First-principles data

Calculations on Zn6ZrO8 (Fm-3m) with r²SCAN yield a theoretical density of 6.318 g/cm³, a mean nearest-neighbour (NN) spacing of 2.121 angstrom, a lattice parameter a of 8.631 angstrom and an average Zn-site bond length (6 nearest neighbors) of 2.159 angstrom.